With DFT-r2SCAN, we obtain for Cu on C's site in C [Fd-3m] (neutral, 3 unpaired electrons) a Cu displacement from the ideal lattice site of 0.00 Å.